crystal	space group	theory	result
tetragonal Ba2CaPd4In3	P-4m2	DFT-r2SCAN	bare Drude plasma energy 3.72 eV; minimum unscreened plasma energy over polarizations 3.32 eV; lowest bulk plasmon energy 9.59 eV; quasi-static Q_LSPR (−ε1/ε2) at 633 nm 0.71; percentage of solar radiation absorbed by an opaque slab 39 %; luminous transmittance T_lum for a 10 nm thin film 46 %
ErIrGe	Pnma	DFT-r2SCAN	bare Drude plasma energy 2.64 eV; minimum unscreened plasma energy over polarizations 2.14 eV; lowest bulk plasmon energy 17.80 eV; percentage of solar radiation absorbed by an opaque slab 53 %; luminous transmittance T_lum for a 10 nm thin film 31 %; width of the hyperbolic region 0.00 eV
tetragonal Ca2Zn3Al5	P-4m2	DFT-r2SCAN	bare Drude plasma energy 4.83 eV; minimum unscreened plasma energy over polarizations 2.62 eV; lowest bulk plasmon energy 13.24 eV; quasi-static Q_LSPR (−ε1/ε2) at 633 nm 0.09; percentage of solar radiation absorbed by an opaque slab 37 %; luminous transmittance T_lum for a 10 nm thin film 16 %
cubic CrMnFeAs	F-43m	DFT-r2SCAN	bare Drude plasma energy 1.78 eV; lowest bulk plasmon energy 20.57 eV; percentage of solar radiation absorbed by an opaque slab 48 %; luminous transmittance T_lum for a 10 nm thin film 19 %; interband ε2 averaged over 800–2500 nm 21
tetragonal BaYIn2	P4/mmm	DFT-r2SCAN	bare Drude plasma energy 4.14 eV; minimum unscreened plasma energy over polarizations 3.13 eV; lowest bulk plasmon energy 9.81 eV; quasi-static Q_LSPR (−ε1/ε2) at 633 nm 0.28; percentage of solar radiation absorbed by an opaque slab 43 %; luminous transmittance T_lum for a 10 nm thin film 26 %
tetragonal ScHfRu2	P4/mmm	DFT-r2SCAN	bare Drude plasma energy 6.28 eV; minimum unscreened plasma energy over polarizations 6.14 eV; lowest bulk plasmon energy 12.28 eV; percentage of solar radiation absorbed by an opaque slab 45 %; luminous transmittance T_lum for a 10 nm thin film 25 %; width of the hyperbolic region 0.00 eV
cubic NbFe4In	F-43m	DFT-r2SCAN	bare Drude plasma energy 2.49 eV; lowest bulk plasmon energy 15.75 eV; percentage of solar radiation absorbed by an opaque slab 41 %; luminous transmittance T_lum for a 10 nm thin film 19 %; interband ε2 averaged over 800–2500 nm 47
rhombohedral Mg2SbS	R-3m	DFT-r2SCAN	bare Drude plasma energy 5.01 eV; minimum unscreened plasma energy over polarizations 0.45 eV; lowest bulk plasmon energy 16.27 eV; threshold photon energy ħω_ib for interband absorption 1.14 eV; quasi-static Q_LSPR (−ε1/ε2) at 633 nm 0.40; percentage of solar radiation absorbed by an opaque slab 50 %
hexagonal SrMg2Cu9	P63/mmc	DFT-r2SCAN	bare Drude plasma energy 4.74 eV; minimum unscreened plasma energy over polarizations 3.90 eV; lowest bulk plasmon energy 9.41 eV; quasi-static Q_LSPR (−ε1/ε2) at 633 nm 1.4; percentage of solar radiation absorbed by an opaque slab 23 %; luminous transmittance T_lum for a 10 nm thin film 37 %
orthorhombic TaRuRhPd	Pmmm	DFT-r2SCAN	bare Drude plasma energy 5.30 eV; minimum unscreened plasma energy over polarizations 4.68 eV; lowest bulk plasmon energy 9.80 eV; percentage of solar radiation absorbed by an opaque slab 38 %; luminous transmittance T_lum for a 10 nm thin film 9 %; width of the hyperbolic region 0.00 eV
ScMg2Pt2	Pmmn	DFT-r2SCAN	bare Drude plasma energy 4.55 eV; minimum unscreened plasma energy over polarizations 3.75 eV; lowest bulk plasmon energy 8.75 eV; quasi-static Q_LSPR (−ε1/ε2) at 633 nm 0.73; percentage of solar radiation absorbed by an opaque slab 35 %; luminous transmittance T_lum for a 10 nm thin film 40 %
tetragonal Ca2Pt4InSi3	P-4m2	DFT-r2SCAN	bare Drude plasma energy 4.55 eV; minimum unscreened plasma energy over polarizations 2.61 eV; lowest bulk plasmon energy 14.99 eV; quasi-static Q_LSPR (−ε1/ε2) at 633 nm 0.65; percentage of solar radiation absorbed by an opaque slab 35 %; luminous transmittance T_lum for a 10 nm thin film 34 %